LDA run on In3Ga2As3Sb2 (space group Imm2), (100) surface, 8.6 Å film finished: electron affinity = 4.2 eV
r²SCAN run on YAgSe2 (space group P-3m1) finished: volume = 24 Å³/atom
PBEsol run on Mn6Rh5Pd (space group Cmmm), (010) surface, 6.4 Å film finished: work function = 4.7 eV
LDA run on S4Sb6Te5 (space group C2/m, #12) finished: mean electron mass = 0.19 m_e